At the r²SCAN level, IrMg₂H₇ (Fm-3m) shows a density of 5.60 g/cm³, an energy above competing phases of 162 meV/atom and a cohesive energy of 2.91 eV/atom.
At the r2SCAN+rVV10 level, Mg₃La (Fm-3m) shows a net magnetic moment of 0.0 μB per atom.
According to r²SCAN, terbium trialuminide (R-3m) has a volume of 19 Å³ per atom.
According to r2SCAN+rVV10, Y₈Ca₃N₉H₂ (C2/m) has a formation energy of -1.6 eV per atom.
At the r²SCAN level, GaInTeO₆ (P312) shows a density of 6.59 g/cm³, an energy above competing phases of 16 meV/atom and a cohesive energy of 4.34 eV/atom.
At the r²SCAN level, rock-salt tin monoarsenide shows a density of 6.77 g/cm³, an energy above competing phases of 29 meV/atom, a cohesive energy of 3.11 eV/atom and a states at Fermi level of 0.31 per eV per atom.
At the HSE level, Tm₂LiAsS₂ (P-3m1) (remark: 4f levels left out) shows a calculated band gap of 1.1 eV.
At the DFT code (PBEsol) level, C: diamond with 4 H added, in charge state −1, structure cad9bd shows an energy from the start of -4.54 eV.
According to our DFT code (PBEsol), Si: the Si(001) surface with 1 B and 1 C added, structure 4f65d4 has an energy from the start of -2.00 eV.
At the r²SCAN level, delafossite copper scandium oxide (R-3m) shows a formation energy of -2.6 eV per atom.
At the r2SCAN+rVV10 level, a (0001)-oriented BiPdLa surface (P6₃mc) shows a surface energy of 1.3 J/m².
At the r²SCAN level, Sr2ScTaO6 (P21/c) shows a density of 6.30 g/cm³, an energy above competing phases of -76 meV/atom and a cohesive energy of 6.76 eV/atom.
At the r²SCAN level, Ac2O2Te (I4/mmm) shows a calculated band gap of 2.6 eV.
According to DD-r2SCANH, Mg₂AlO₅B (P2/m) has an excess of the least direct gap over the band gap by DD-r2SCANH of 0.00 eV.
At the r²SCAN level, cubic Th3P4-type trititanium tetranitride shows a net magnetic moment of 0.0 μB per atom.
At the r2SCAN, with faces that a learned potential relaxed and DFT didn't level, Tb₂Al₃C₃H₂ (P6₃/mmc) shows a formation energy of a 5 nm particle, from slabs that a learned potential relaxed and DFT didn't of -0.356 eV per atom.
At the r²SCAN level, Cu₄ScLa (P6/mmm) shows a formation energy of -0.2 eV per atom.
According to our DFT code (PBEsol), HfO2: monoclinic HfO2 with 3 C and 1 Ti added, and 1 Hf and 1 O removed, in charge state +2, structure 82ce7a has an energy from the start of -0.90 eV.
According to r²SCAN, Rh₂MgGe (Fm-3m) has a net magnetic moment of 0.0 μB per atom.
According to r²SCAN, NbGaSr₂O₆ (I4/m) has a net magnetic moment of 0.0 μB per atom.
At the r²SCAN level, a (102)-oriented MnWB surface (Pnma) shows a work function of 4.8 eV.
At the DFT-LDA level, GaZn₂Se₃Cl (P1) shows a density of 4.94 g/cm³.
According to r²SCAN, Ta₂N₃F (C2/m) has a static dielectric constant of 26.
At the HSE level, Cs2LiScBr6 (P63mc) shows a calculated least direct gap of 4.43 eV.
At the VASP (PBE-TS) level, SiO₂ with the CAN topology at 400 K and 8 bar (20% Xe in Kr, emptied to 0.02 bar) shows a working capacity of 0.737 mmol/g and a share released of 86.0 %.
At the r2SCAN+rVV10 level, LaAuC (C2/m) shows a density of 9.41 g/cm³, a cohesive energy of 5.75 eV/atom and a states at Fermi level of 0.44 per eV per atom.
At the r²SCAN level, AlYSi₂ (P-3m1) shows a formation energy of -0.5 eV per atom.
According to r2SCAN+rVV10, Y₄C₂PI (R-3m) has a formation energy of -1.1 eV per atom.
According to r²SCAN, GaTmO₃ (P6₃cm) has a formation energy of -3.1 eV per atom.
According to r²SCAN, LuLiO₂ (Pnma) has a volume of 12 Å³ per atom.
At the r²SCAN level, chalcopyrite BeSiAs2 (I-42d) shows a net magnetic moment of 0.0 μB per atom.
According to HSE, Ba3Ga2O5Br2 (I4/mmm) has a calculated least direct gap of 2.94 eV.